Ti2Nb3N5 [I4/mmm] by SevenNet-0 (machine-learned potential) -> C44 64.45 GPa, νH 0.331, polycrystalline P-wave velocity 7.781 km/s, speed of sound (shear waves, polycrystal) 3.909 km/s, Debye temperature (elastic) 595.1 K